tetragonal K2Li4S3 [I4/mmm, no. 139] was studied in derived from G0W0 with the Bethe-Salpeter equation (from r²SCAN), where its calculated absolute difference between the optical band gap and 5.2 eV equals 0.16 eV.
Within derived from G0W0 with the Bethe-Salpeter equation (from r²SCAN), tetragonal KLiS [P4/nmm, no. 129] is found to have a calculated absolute difference between the optical band gap and 5.2 eV of 0.35 eV.
monoclinic AlRbS2 [C2/c, no. 15] was studied in derived from G0W0 with the Bethe-Salpeter equation (from r²SCAN), where its calculated absolute difference between the optical band gap and 5.2 eV equals 0.12 eV.